Simulation summary

formula; symmetry; theory; Fermi-level density of states [per eV per atom]
U3Pt4; R-3; r2SCAN; 1.33
VW2Mo; P4/mmm; r2SCAN; 0.35
SrMgRh; Pnma; r2SCAN; 0.44
ScWCr; Imma; r2SCAN; 1.00
LaYPdAu; Amm2; r2SCAN; 0.64
Na3YF7; Cm; r2SCAN; 0.065
Er4NiGa12; Im-3m; r2SCAN; 0.16
Ti4RhGa3; P4/mmm; r2SCAN; 0.82